[RPBE ΔSCF on r2SCAN+rVV10 geometries] clean RuAl(110) slab, surface Ru atom (bonded to H, 6 Al and 4 Ru, and to C and Ru of the adsorbate; 0.2 Å above the adsorbate-free surface's top heavy atom) beside intact adsorbed (2,4-dimethylpentadienyl)(ethylcyclopentadienyl)ruthenium, surface coverage 1.00 nm⁻² (remark: its lab check passed, but had no case like this; partly dissociated, with a bond stretched by over 18%): core-level Ru 3d5/2 binding-energy shift (relative to the substrate's own line) = 0.45 eV